SiH in P-3m1, #164 / r2SCAN+rVV10 / D_calc: 1.49 g/cm^3 / decomposition energy (negative if stable): 49 meV per atom / atomization energy per atom: 3.53 eV per atom
In(IO3)3 in R-3 / r²SCAN / D_calc: 5.33 g/cm^3 / decomposition energy (negative if stable): -37 meV per atom / atomization energy per atom: 3.04 eV per atom
Li3CaYSiN4 in C2/m / r²SCAN / D_calc: 3.50 g/cm^3 / decomposition energy (negative if stable): 68 meV per atom / atomization energy per atom: 4.65 eV per atom
NbO-type molybdenum mononitride / r²SCAN / D_calc: 7.98 g/cm^3 / atomization energy per atom: 5.65 eV per atom / D(EF): 0.384 per eV per atom [experiment: MoN (hexagonal): density = 9.18 g/cm³ (theoretical (full) density)]
AlZn₂LiS₄ in Pc, #7 / r2SCAN+rVV10 / D_calc: 3.14 g/cm^3 / decomposition energy (negative if stable): 10 meV per atom / atomization energy per atom: 3.84 eV per atom
InAg₃Sb₂S₆ in R3, #146 / r2SCAN+rVV10 / D_calc: 4.78 g/cm^3 / decomposition energy (negative if stable): 60 meV per atom / atomization energy per atom: 3.32 eV per atom
W₂CuErO₈ in P2/c, #13 / r²SCAN / D_calc: 8.38 g/cm^3 / decomposition energy (negative if stable): 13 meV per atom
BeCd₃S₈ in R3, #146 / r²SCAN / D_calc: 4.11 g/cm^3 / decomposition energy (negative if stable): 140 meV per atom / atomization energy per atom: 3.02 eV per atom
InRbO₂ in R-3m, #166 / r²SCAN / D_calc: 6.22 g/cm^3 / decomposition energy (negative if stable): -53 meV per atom / atomization energy per atom: 3.94 eV per atom
β-indium monoselenide / rev-vdW-DF2 / D_calc: 5.43 g/cm^3 / decomposition energy (negative if stable): -20 meV per atom [experiment: density = 5.55 g/cm³ (hexagonal)]
Ag₆CaO₈ in Pm-3, #200 / r²SCAN / D_calc: 6.66 g/cm^3 / decomposition energy (negative if stable): 36 meV per atom / atomization energy per atom: 3.37 eV per atom / D(EF): 0.33 per eV per atom
Mn2FeGa2Al in P4/nmm / r²SCAN / D_calc: 6.73 g/cm^3 / decomposition energy (negative if stable): 16 meV per atom / atomization energy per atom: 3.62 eV per atom / D(EF): 0.56 per eV per atom
La15Pt7Ge9 in P21/m / r²SCAN / D_calc: 8.28 g/cm^3 / decomposition energy (negative if stable): 111 meV per atom / atomization energy per atom: 5.32 eV per atom / D(EF): 0.63 per eV per atom
CoHfSi in Pnma, #62 / r²SCAN / D_calc: 10.28 g/cm^3 / decomposition energy (negative if stable): -51 meV per atom / atomization energy per atom: 6.08 eV per atom / D(EF): 0.40 per eV per atom
NiCu6Sn2 in P3m1 / r²SCAN / D_calc: 9.28 g/cm^3 / atomization energy per atom: 3.81 eV per atom / D(EF): 0.26 per eV per atom
Zr₃K₂Te₄ in R3m, #160 / rev-vdW-DF2 / D_calc: 5.31 g/cm^3 / decomposition energy (negative if stable): 151 meV per atom / D(EF): 0.57 per eV per atom
FeHf₃Si₃ in Cmcm, #63 / r²SCAN / D_calc: 9.99 g/cm^3 / decomposition energy (negative if stable): 2 meV per atom / atomization energy per atom: 6.18 eV per atom / D(EF): 0.37 per eV per atom
AgPdTe4 in P-3m1 / rev-vdW-DF2 / D_calc: 7.88 g/cm^3 / D(EF): 0.687 per eV per atom
SnNa₂Se₂S in C2/m, #12 / r²SCAN / D_calc: 4.23 g/cm^3 / decomposition energy (negative if stable): 5 meV per atom / atomization energy per atom: 3.20 eV per atom
AlRu₄TiSi₂ in P4/mmm, #123 / r²SCAN / D_calc: 8.59 g/cm^3 / decomposition energy (negative if stable): 2 meV per atom / atomization energy per atom: 6.21 eV per atom / D(EF): 0.26 per eV per atom
Al₇FeAg₁₆B₈O₃₂ in P1, #1 / r²SCAN / D_calc: 6.10 g/cm^3 / decomposition energy (negative if stable): 131 meV per atom / atomization energy per atom: 5.11 eV per atom
GaCsSb₄Si₂Se₁₂ in P-42c, #112 / r2SCAN+rVV10 / D_calc: 4.79 g/cm^3 / decomposition energy (negative if stable): 14 meV per atom / atomization energy per atom: 3.36 eV per atom
MgLi₆Te₄ in P4₂/nmc, #137 / r²SCAN / D_calc: 3.42 g/cm^3 / decomposition energy (negative if stable): 16 meV per atom / atomization energy per atom: 3.00 eV per atom
RbVN2 in C2/c / r2SCAN+rVV10 / D_calc: 3.80 g/cm^3 / decomposition energy (negative if stable): 28 meV per atom / atomization energy per atom: 4.80 eV per atom
HfK₂GeO₅ in P4/nmm, #129 / r²SCAN / D_calc: 4.78 g/cm^3 / decomposition energy (negative if stable): 64 meV per atom / atomization energy per atom: 5.40 eV per atom
ZrThSb in P4/nmm, #129 / r²SCAN / D_calc: 9.06 g/cm^3 / atomization energy per atom: 5.51 eV per atom / D(EF): 0.594 per eV per atom
TaBa₂F₉ in P-62m, #189 / r²SCAN / D_calc: 6.25 g/cm^3 / decomposition energy (negative if stable): 37 meV per atom / atomization energy per atom: 5.53 eV per atom
Cr₃TeSe₃ in P6₃/m, #176 / r²SCAN / D_calc: 5.07 g/cm^3 / decomposition energy (negative if stable): 106 meV per atom / atomization energy per atom: 3.53 eV per atom / D(EF): 0.34 per eV per atom
BiCsO₃ in Fd-3m, #227 / r2SCAN+rVV10 / D_calc: 7.19 g/cm^3 / decomposition energy (negative if stable): 56 meV per atom / atomization energy per atom: 3.62 eV per atom
Mg₅Ca₃S₈ in R-3m, #166 / r²SCAN / D_calc: 2.65 g/cm^3 / decomposition energy (negative if stable): 36 meV per atom / atomization energy per atom: 4.33 eV per atom
TaW4GeB2 in I4/mcm / r²SCAN / D_calc: 16.01 g/cm^3 / decomposition energy (negative if stable): 96 meV per atom / atomization energy per atom: 7.24 eV per atom / D(EF): 0.47 per eV per atom
Ti3Zn2N2 in P-3m1 / r²SCAN / D_calc: 5.86 g/cm^3 / decomposition energy (negative if stable): 58 meV per atom / atomization energy per atom: 4.98 eV per atom / D(EF): 0.41 per eV per atom